Computed values

| Compound | System | Method | Remark | Result |
|---|---|---|---|---|
| low-density amorphous InGaZnO<sub>4</sub> (5.53 g/cm³) | In atom (bonded to 5 O; 2.78 Å from the defect) at interstitial H (charge -1; as a hydroxyl; nearest metals Ga at 2.4 Å, In at 2.8 Å, In at 2.8 Å, Ga at 2.9 Å and Zn at 2.9 Å) | HSE06 on r²SCAN geometries | such values missed their lab check, which had only other elements; a learned potential made the glass; it may ionize in a larger cell; metals trap two of the electrons, and in HSE06 such forms are almost never as stable as charge +1; includes a lasting rearrangement of the glass | C_Q(¹¹⁵In) -284 MHz |
| amorphous In-Ga-Zn oxide (In:Ga:Zn = 10:1:1) | In atom (with a share of the trapped electrons; neighbours O at 2.13, 2.14 and 2.19 Å; nearest metal In at 3.00 Å; 2.39 Å from the defect) at interstitial H (charge -1; as a hydroxyl; nearest metals In at 2.4 Å, In at 2.5 Å, In at 2.6 Å, In at 2.7 Å and In at 2.9 Å) | HSE06 on r²SCAN geometries | such values missed their lab check, which had only other elements; a learned potential made the glass; the structure isn't a minimum in HSE06; it may ionize in a larger cell; metals trap two of the electrons, and in HSE06 such forms are almost never as stable as charge +1; includes a lasting rearrangement of the glass; the sign means little, as η is near 1 | C_Q(¹¹⁵In) 297 MHz; quadrupolar asymmetry parameter η<sub>Q</sub> 0.94 |
| amorphous In-Ga-Zn-O (In:Ga:Zn = 2:1:1) | In atom (bonded to 5 O; to 6 O without the defect; 2.39 Å from the defect) at an O vacancy (charge 0; the missing O was bonded to 4 In; nearest metals In at 1.7 Å, In at 1.9 Å, In at 2.4 Å, In at 2.7 Å and In at 3.6 Å) | LAK on r²SCAN geometries | such values missed their lab check, which had only other elements; a learned potential made the glass; the sign means little, as η is near 1 | C_Q(¹¹⁵In) 318 MHz |
| glassy In<sub>2</sub>O<sub>3</sub> | In atom (bonded to 6 O at 2.10 to 2.30 Å) (the higher in coupling of 2 such), defect-free, quenched sample 1 | r²SCAN | such values missed their lab check, which had only other elements; a learned potential made the glass | C_Q(¹¹⁵In) 180 MHz; quadrupolar asymmetry parameter η<sub>Q</sub> 0.80 |
| amorphous In-Ga-Zn-O (In:Ga:Zn = 4:2:3) | In atom (bonded to 6 O; 3.63 Å from the defect) at interstitial H (charge -1; as H on metal; nearest metals Ga at 1.8 Å, In at 1.8 Å, Zn at 2.5 Å, In at 2.8 Å and Ga at 2.8 Å) | r²SCAN | such values missed their lab check, which had only other elements; a learned potential made the glass; usually not the lowest form at this charge | C_Q(¹¹⁵In) -105 MHz; quadrupolar asymmetry parameter η<sub>Q</sub> 0.73 |